Simulation summary

Calculations on Sr4SnSiO8 (F222) with PBEsol+D3(BJ) (remark: doubtful: it includes the strain energy of another functional's geometry) yield a ΔH<sub>mix</sub> relative to Sr<sub>2</sub>SiO<sub>4</sub> (Fddd) and Sr<sub>2</sub>SnO<sub>4</sub> (Fddd) of 21.83 meV atom⁻¹.